DFT results

Calculations on ScRhNi2 in P4/mmm with LDA (remark: doubtful) yield a volume of 12.6 Å³ per atom.
With HSE06, we obtain for AgCaYF6 in P3 a mean electron mass of 0.68 electron masses.
Calculations on Ag2Au3Zn in P4/mmm with PBEsol yield a density of states within about 0.2 eV of the Fermi level of 0.275 states/eV per atom, a shear modulus (Hill average) of 31.82 GPa, a Young's modulus (Hill average) of 88.96 GPa, an elastic constant C11 of 194.3 GPa, an elastic constant C12 of 109.6 GPa and an elastic constant C13 of 133.2 GPa.
Calculations on Zr2RhHg in P4/mmm with LDA yield a lowest optical phonon at the zone centre (negative if imaginary) of 86.81 cm⁻¹.
Calculations on Mg4TeSe3 in Pm-3m (+1% biaxial strain in the (111) plane) with r²SCAN yield a volume of 22.4 Å³ per atom.
With OFR2, we obtain for Ga3BN2P2 in P-4m2 a hole mass (harmonic mean over directions) of 0.242 m_e.
With r²SCAN, we obtain for FeCu2Ga4 in I4/mmm a mean distance to the nearest neighbour of 2.445 Å, a lattice constant a of 4.027 Å, a lattice constant c of 11.96 Å and a mean distance from the Ga site to its 11 nearest neighbours of 2.666 Å.
Calculations on La4Sn3Ge in Cm with r²SCAN yield a volume of 31.0 Å³ per atom.
Calculations on Sc3Br2ClI6 in Cm with r2SCAN+D3(BJ) yield a highest zone-centre vibration of the computed cell of 428.9 cm⁻¹ and an energy of mixing from ScBrI2 and ScClI2 in the Cm structure of 0.071 meV/atom.
With PET-OMAD-S (machine-learned potential), we obtain for In2SeS in P2/m (remark: doubtful: it relaxed to a cell whose proportions differ from the given one's by over 8%) a bulk modulus of 30 GPa.
With HISS, we obtain for ThCr2Si2-type LaCo2Si2 in I4/mmm a density of states within about 0.2 eV of the Fermi level of 0.238 states/eV per atom.
Calculations on HfRh2Zn in Immm with HSE12 yield a calculated band gap of 0.00 eV.
Calculations on ZrSnPtSe6 in Cm with r2SCAN+D3(BJ) yield a mean electron mass of 0.75 electron masses.
With r²SCAN, we obtain for K2ZnGeCl6 in R3 (+1.5% biaxial strain in the (10-10) plane) an energy relative to the unstrained cell of 0.314 meV/atom and a mean in-plane stress, positive in tension of 0.112 GPa.
Calculations on AuCu2Zn in Pmmm with PET-MAD-S 1.6 (machine-learned potential) yield a shear modulus (Hill average) of 40.16 GPa, a Young's modulus (Hill average) of 108.7 GPa, a Poisson's ratio (Hill average) of 0.354, a longitudinal speed of sound in a polycrystal of 3.860 km/s, a transverse speed of sound in a polycrystal of 1.836 km/s and an elastic Debye temperature of 257.8 K.
Calculations on Sc2SbTe in R-3m (on the lattice of Sc2SbSe) with SOGGA yield a resistivity times mean free path, ρλ (in the basal plane) of 14.26 10⁻¹⁶ Ω m² and a resistivity times mean free path, ρλ (along c) of 14.98 10⁻¹⁶ Ω m².
Calculations on CuBiOTe in P4/nmm with PBEsol yield a lowest optical phonon at the zone centre (negative if imaginary) of 48.36 cm⁻¹.
With HSE06, we obtain for Mg2TeSe in P-4m2 (remark: doubtful: it includes the strain energy of another functional's geometry) an energy of mixing from MgTe and MgSe in the F-43m structure of 21.43 meV/atom.
With CAM-B3LYP, we obtain for Cu2Al2SeTe3 in C2 a calculated band gap of 4.70 eV.
Calculations on RbSbO2 in C2/c with r²SCAN yield an energy of formation of -1.69 eV per atom.
Calculations on NaIn2Br3 in Immm with r²SCAN yield a hole mass (harmonic mean over directions) of 0.584 m_e.
Calculations on lithium niobite (LiNbO2) with PBEsol+DMFT yield a calculated band gap of 1.83 eV.
With PET-MAD-S 1.6 (machine-learned potential), we obtain for YInH6 in R-3m (remark: without LO-TO splitting) a top optical phonon of 1477 cm⁻¹.
With PBEsol, we obtain for ZnAl2GeO6 in R3 (on the lattice of ZnAl2SnO6) a lowest optical phonon at the zone centre (negative if imaginary) of 102.0 cm⁻¹, a mean electronic relative permittivity of 4.030, a long-wavelength refractive index (mean over directions) of 2.007 and a birefringence (extraordinary less ordinary index) of -0.045.
Calculations on Au2CaSiSe2Te2 in C2 with r²SCAN yield a mean distance to the nearest neighbour of 2.528 Å.
Calculations on MgSnO3 in P21/m (+1.5% biaxial strain in the (001) plane) with optB88-vdW yield an energy relative to the unstrained cell of 2.272 meV/atom and a mean in-plane stress, positive in tension of 1.898 GPa.
With PBEsol, we obtain for ZrAuAg2 in I4/mmm a lowest optical phonon at the zone centre (negative if imaginary) of 105.3 cm⁻¹.
With HSE06, we obtain for Cs2Ag2TiS4 in C222 an energy of formation of -1.15 eV per atom.
With GAM, we obtain for Sc4PdNi2Cu in R-3m a volume of 17.5 Å³ per atom.
With HISS, we obtain for CoNiCuAl2 in P3m1 (+3% shear strain between [0001] and [1-100]) a density of states within about 0.2 eV of the Fermi level of 0.341 states/eV per atom, an energy relative to the unstrained cell of 1.787 meV/atom and a shear stress of 1.498 GPa.
With r²SCAN, we obtain for LiCuGa2Se4 in I-4 (remark: without LO-TO splitting) a top optical phonon of 367 cm⁻¹.
With PET-OMat-S (machine-learned potential), we obtain for Ta5Zr in Cmmm a lowest optical phonon at the zone centre (negative if imaginary) of 52.01 cm⁻¹.